{"compound": "plutonium telluride PuTe", "space_group": "Fm-3m", "method": "r²SCAN+rVV10", "plasma frequency [eV]": 2.07, "root-mean-square Fermi velocity [×10⁵ m/s]": 2.05, "electrical resistivity times electron MFP [×10⁻¹⁶ Ω m²]": 28.0}
{"compound": "intermetallic Sc4TiRh5", "space_group": "P4/mmm", "method": "DFT-r2SCAN", "plasma frequency [eV]": 3.61, "root-mean-square Fermi velocity [×10⁵ m/s]": 3.81, "electrical resistivity times electron MFP [×10⁻¹⁶ Ω m²]": 15.5, "minimum plasma energy ħω_p [eV]": 3.58, "plasma frequency along the direction where it is highest [eV]": 3.69, "resistivity scaling figure of merit ρλ for the best axis [×10⁻¹⁶ Ω m²]": 15.3}
{"compound": "Sr2MgRh4As3", "space_group": "P-4m2", "method": "DFT-r2SCAN", "plasma frequency [eV]": 3.26, "root-mean-square Fermi velocity [×10⁵ m/s]": 3.50, "electrical resistivity times electron MFP [×10⁻¹⁶ Ω m²]": 19.6, "minimum plasma energy ħω_p [eV]": 3.17, "plasma frequency along the direction where it is highest [eV]": 3.30, "resistivity scaling figure of merit ρλ for the best axis [×10⁻¹⁶ Ω m²]": 19.0}
{"compound": "intermetallic VPd5Au4", "space_group": "P4/mmm", "method": "DFT-r2SCAN", "plasma frequency [eV]": 4.60, "root-mean-square Fermi velocity [×10⁵ m/s]": 4.52, "electrical resistivity times electron MFP [×10⁻¹⁶ Ω m²]": 11.8, "minimum plasma energy ħω_p [eV]": 2.83, "plasma frequency along the direction where it is highest [eV]": 5.27, "resistivity scaling figure of merit ρλ for the best axis [×10⁻¹⁶ Ω m²]": 8.95}
{"compound": "intermetallic Sc2Mg3Al2", "space_group": "Cmmm", "method": "DFT-r2SCAN", "plasma frequency [eV]": 3.29, "root-mean-square Fermi velocity [×10⁵ m/s]": 4.33, "electrical resistivity times electron MFP [×10⁻¹⁶ Ω m²]": 21.3, "minimum plasma energy ħω_p [eV]": 2.58, "plasma frequency along the direction where it is highest [eV]": 3.86, "resistivity scaling figure of merit ρλ for the best axis [×10⁻¹⁶ Ω m²]": 15.5}
{"compound": "nickel iridium gallium silicide Ni5Ir2GaSi2", "space_group": "P4/mbm", "method": "DFT-r2SCAN", "plasma frequency [eV]": 2.40, "root-mean-square Fermi velocity [×10⁵ m/s]": 1.89, "electrical resistivity times electron MFP [×10⁻¹⁶ Ω m²]": 18.3, "minimum plasma energy ħω_p [eV]": 1.78, "plasma frequency along the direction where it is highest [eV]": 2.66, "resistivity scaling figure of merit ρλ for the best axis [×10⁻¹⁶ Ω m²]": 15.5}
{"compound": "Ni2Ge", "space_group": "P21/m", "method": "DFT-r2SCAN", "plasma frequency [eV]": 3.58, "root-mean-square Fermi velocity [×10⁵ m/s]": 4.04, "electrical resistivity times electron MFP [×10⁻¹⁶ Ω m²]": 18.1, "minimum plasma energy ħω_p [eV]": 2.75, "plasma frequency along the direction where it is highest [eV]": 4.80, "resistivity scaling figure of merit ρλ for the best axis [×10⁻¹⁶ Ω m²]": 11.2}
{"compound": "intermetallic Y3Co4", "space_group": "Immm", "method": "DFT-r2SCAN", "plasma frequency [eV]": 1.11, "root-mean-square Fermi velocity [×10⁵ m/s]": 2.20, "electrical resistivity times electron MFP [×10⁻¹⁶ Ω m²]": 102, "minimum plasma energy ħω_p [eV]": 0.71, "plasma frequency along the direction where it is highest [eV]": 1.57, "resistivity scaling figure of merit ρλ for the best axis [×10⁻¹⁶ Ω m²]": 54.4}
{"compound": "chromium niobium sulfide CrNbS5", "space_group": "P21/m", "method": "r²SCAN+rVV10", "plasma frequency [eV]": 1.73, "root-mean-square Fermi velocity [×10⁵ m/s]": 3.02, "electrical resistivity times electron MFP [×10⁻¹⁶ Ω m²]": 53.0, "minimum plasma energy ħω_p [eV]": 0.62, "plasma frequency along the direction where it is highest [eV]": 2.72, "resistivity scaling figure of merit ρλ for the best axis [×10⁻¹⁶ Ω m²]": 23.2}
{"compound": "intermetallic Nb14PdPt", "space_group": "Cmmm", "method": "DFT-r2SCAN", "plasma frequency [eV]": 4.88, "root-mean-square Fermi velocity [×10⁵ m/s]": 4.16, "electrical resistivity times electron MFP [×10⁻¹⁶ Ω m²]": 9.49, "minimum plasma energy ħω_p [eV]": 4.04, "plasma frequency along the direction where it is highest [eV]": 5.51, "resistivity scaling figure of merit ρλ for the best axis [×10⁻¹⁶ Ω m²]": 7.55}
{"compound": "intermetallic Fe2Pt8Ag", "space_group": "C2/m", "method": "DFT-r2SCAN", "plasma frequency [eV]": 3.56, "root-mean-square Fermi velocity [×10⁵ m/s]": 3.39, "electrical resistivity times electron MFP [×10⁻¹⁶ Ω m²]": 15.8, "minimum plasma energy ħω_p [eV]": 3.35, "plasma frequency along the direction where it is highest [eV]": 3.69, "resistivity scaling figure of merit ρλ for the best axis [×10⁻¹⁶ Ω m²]": 14.3}
{"compound": "intermetallic CuGaAl4", "space_group": "I41/amd", "method": "DFT-r2SCAN", "plasma frequency [eV]": 5.88, "root-mean-square Fermi velocity [×10⁵ m/s]": 9.69, "electrical resistivity times electron MFP [×10⁻¹⁶ Ω m²]": 14.6, "minimum plasma energy ħω_p [eV]": 5.51, "plasma frequency along the direction where it is highest [eV]": 6.05, "resistivity scaling figure of merit ρλ for the best axis [×10⁻¹⁶ Ω m²]": 14.0}